DFT results

| compound | space group | case | method | remark | formation energy [eV] |
|---|---|---|---|---|---|
| Nb2CrIr9 | P4/mmm | neutral Ir vacancy (site 4 of 4), 48-atom cell, from the pure elements | SevenNet-l3i5 (machine-learned potential) | - | 2.54 |
| rhombohedral TiSn3S7Se | R3m | neutral missing S atom (VS) (site 2 of 3), 24-atom cell, chemical potentials of the pure elements | DFT (r2SCAN) | - | 1.35 |
| tetragonal MgLaZn2In | I-4m2 | neutral Mg-on-Zn antisite defect (MgZn), 25-atom cell, chemical potentials of the pure elements | PET-MAD-S 1.6 (machine-learned potential) | - | 0.72 |
| tetragonal Ga6PAs5 | P-4m2 | neutral missing Ga atom (VGa) (site 1 of 3), 24-atom cell, chemical potentials of the pure elements | WC | doubtful: it includes the strain energy of another functional's geometry | 3.13 |
| trigonal Rb2NaMnH6 | P-3m1 | neutral missing Rb atom (VRb), 60-atom cell, chemical potentials of the pure elements | DFT (r2SCAN) | - | 1.34 |
| monoclinic V2Al3 | C2/m | neutral missing Al atom (Va_Al) (12-fold site), vanadium-rich, 30 atoms/cell | hybrid DFT (HSE06) | doubtful: it includes the strain energy of another functional's geometry | 2.21 |
| orthorhombic Fe4Pt3Ni5 | Amm2 | neutral Fe-on-Pt antisite defect (FePt) (next to 6 Fe and 6 Ni), 24-atom cell, chemical potentials of the pure elements | DFT (r2SCAN) | - | 0.95 |
| Mn4Co5Ni | P4/mmm | neutral Ni-on-Mn antisite (14-fold site), 40-atom cell, from the pure elements | DFT (r2SCAN) | - | 0.49 |
| Ge2SnF8 | - | neutral F vacancy (site 1 of 3) in a sheet, 33-atom cell, from the pure elements | vdW-DF2 | doubtful: it includes the strain energy of another functional's geometry | 3.79 |
| CsAsH | C2/m | neutral As vacancy, 54-atom cell, from the pure elements | DFT (LDA) | - | 2.23 |
| tetragonal Y4SiSe3 | I4/mmm | neutral missing Se atom (VSe) (site 2 of 2), 32-atom cell, chemical potentials of the pure elements | hybrid DFT (HSE06) | doubtful: it includes the strain energy of another functional's geometry | 4.50 |
| monoclinic Hf5S6Se2Te2 | Cm | neutral missing S atom (VS) (site 3 of 6), 30-atom cell, chemical potentials of the pure elements | MS0 | doubtful: it includes the strain energy of another functional's geometry | 3.88 |
| tetragonal Ga2Sn2Bi | I4/mmm | neutral interstitial Ga (Ga_i), 25-atom cell, chemical potentials of the pure elements | DFT (LDA) | doubtful: it includes the strain energy of another functional's geometry | -0.21 |
| monoclinic Ca2AgGa5 | P21/m | neutral missing Ag atom (VAg), 32-atom cell, chemical potentials of the pure elements | DFT (r2SCAN) | - | 0.86 |
| trigonal Zr2TiSn2Se10 | P3m1 | neutral missing Se atom (VSe) (site 7 of 10), 45-atom cell, chemical potentials of the pure elements | r2SCAN+D3(BJ) | - | 1.55 |
| rhombohedral KLi6IrO6 | R-3m | neutral missing O atom (VO), 28-atom cell, chemical potentials of the pure elements | DFT (r2SCAN) | - | 4.11 |
| Ga3AlN3P | P3m1 | neutral Ga vacancy (site 4 of 6), 48-atom cell, from the pure elements | DFT (LDA) | doubtful: it includes the strain energy of another functional's geometry | 5.64 |
| PdAu3Al | C2/m | neutral Pd-on-Au antisite (next to 1 Al, 7 Au and 4 Pd), 30-atom cell, from the pure elements | DFT-PBEsol | - | -0.25 |
| La5Pd2Au | I4/mcm | neutral La vacancy (14-fold site), 32-atom cell, from the pure elements | r2SCAN+SOC | doubtful: it includes the strain energy of another functional's geometry | 0.97 |
| tetragonal Pd5Sn7 | I4mm | neutral missing Pd atom (VPd) (5-fold site), tin-rich, 36 atoms/cell | rVV10 | doubtful: it includes the strain energy of another functional's geometry | -0.39 |
| monoclinic GeSi3C3Sn | C2 | neutral Sn-on-Si antisite defect (SnSi) (next to 2 C), 32-atom cell, chemical potentials of the pure elements | PBEsol+D3(BJ) | doubtful: it includes the strain energy of another functional's geometry | 1.84 |
| monoclinic Ca3YHf2As6 | C2/m | neutral missing Ca atom (VCa) (site 2 of 2), 36-atom cell, chemical potentials of the pure elements | hybrid DFT (HSE06) | doubtful: it includes the strain energy of another functional's geometry | 5.07 |
| orthorhombic InGa2AlAs4 | Pmm2 | neutral As-on-In antisite defect (AsIn), 32-atom cell, chemical potentials of the pure elements | DFT (r2SCAN) | - | 2.08 |
| hexagonal Ta3W2N5 | P-6m2 | neutral missing Ta atom (VTa) (site 1 of 2), 40-atom cell, chemical potentials of the pure elements | r2SCAN+SOC | - | 1.36 |
| hexagonal YCo3Ga2 | P6/mmm | neutral missing Y atom (VY) (18-fold site), 36-atom cell, chemical potentials of the pure elements | DFT-PBEsol | - | 4.76 |
| tetragonal Sr2MgGa3Sn4 | P-4m2 | neutral Sr-on-Sn antisite defect (SrSn) (site 2 of 3), 30-atom cell, chemical potentials of the pure elements | DFT (r2SCAN) | - | -0.03 |
| monoclinic InGaSSe | C2/m | neutral interstitial In (In_i), 24-atom cell, chemical potentials of the pure elements | rVV10 | - | 1.85 |
| tetragonal V2MoRu3 | P4/mmm | neutral vanadium-on-Ru antisite defect (14-fold site), 24-atom cell, chemical potentials of the pure elements | mBEEF | doubtful: it includes the strain energy of another functional's geometry | -0.61 |
| tetragonal BaPd2Au4 | I4/mmm | neutral Au-on-Ba antisite defect (AuBa), 28-atom cell, chemical potentials of the pure elements | DFT (r2SCAN) | doubtful: two programs disagree under PBEsol | 3.57 |
| tetragonal Y2In3Al3N8 | P-4 | neutral missing In atom (VIn) (site 1 of 2), 32-atom cell, chemical potentials of the pure elements | DFT-PBEsol | - | 4.55 |
| orthorhombic SrLaTi2O6 | Pmn21 | neutral La-on-Sr antisite defect (LaSr), 40-atom cell, chemical potentials of the pure elements | OFR2 | doubtful: it includes the strain energy of another functional's geometry | -0.32 |
| AuPS2 | - | neutral S-on-P antisite in a sheet, 32-atom cell, from the pure elements | DFT-PBEsol | - | 1.89 |